First-principles data

Crystal  Symmetry  Functional  Remark  Magnetic moment [μ_B/atom]
chalcopyrite ZnGeAs2  I-42d  HSE06  -  0.0
NaY2OF5  #156  r²SCAN  -  0.0
intermetallic Pd3Cu  #139  r²SCAN  the magnetic order is undecided  0.1
MgHf3N (magnesium hafnium nitride)  #164  r²SCAN  -  0.0
Rb2LiVO4 (rubidium lithium vanadium oxide)  #216  r2SCAN+U  -  0.0
LiSrAlF6  P-31c  r²SCAN  -  0.0
V13S24 (vanadium sulfide)  #12  r²SCAN  -  0.5
Cs3Y4Cu6O4I13  #51  GGA-PBEsol  -  0.0